According to DFT (LDA), hcp argon has a hole effective mass mh* harmonically averaged over directions of 1.959 m_e.

At the r²SCAN+D3(BJ) level, Se2S (P21) (-1.2% biaxial strain in the (001) plane) (remark: doubtful: it relaxed to a cell whose proportions differ from the given one's by over 8%) shows a hole effective mass mh* harmonically averaged over directions of 0.911 m_e, an elastic strain energy of 0.743 meV atom⁻¹ and an average in-plane normal stress (+ tensile, − compressive) of -0.290 GPa.

In experiments on SnS (orthorhombic, Pnma), the hole mass is 0.95 m_e (density-of-states). At the LMBJ level, TlI-type tin monosulfide shows a hole effective mass mh* harmonically averaged over directions of 0.165 m_e.

At the DFT-PBEsol level, SnSi5N8 (F-43m) shows a hole effective mass mh* harmonically averaged over directions of 0.866 m_e, a G_Hill of 185.3 GPa, an aggregate Young's modulus Y (VRH) of 453.9 GPa, an elastic stiffness c11 of 425.6 GPa and an elastic stiffness c12 of 199.2 GPa.

At the BEEF-vdW level, NaCaLuH6 (P-6) (+0.8% biaxial strain in the (11-20) plane) (remark: doubtful) shows a hole effective mass mh* harmonically averaged over directions of 1.542 m_e.

According to DFT-r2SCAN, CsSrCO3F (P-6m2) (-3% biaxial strain in the (11-20) plane, other dimensions held) (remark: doubtful) has a hole effective mass mh* harmonically averaged over directions of 2.004 m_e.

At the GLLB-SC level, In₅AlP₆ (Pm) shows a hole effective mass mh* harmonically averaged over directions of 0.230 m_e.

At the mBJ level, PbCd₄Se₅ (Imm2) (-4.5% uniaxial deformation along [001]) (remark: doubtful) shows a hole effective mass mh* harmonically averaged over directions of 2.880 m_e.